Computed values

Calculations on Al1 Cu1 O5 Sc2 [P3m1, No. 156] with MS2 yield a calculated smallest direct gap of 0.156 eV. With GGA-PBEsol, we obtain for Ge1 O8 Si1 Sn2 [I$\bar{4}$, No. 82] (cell parameters taken from Ti$_2$GeSiO$_8$) a calculated bandgap energy of 2.76 eV.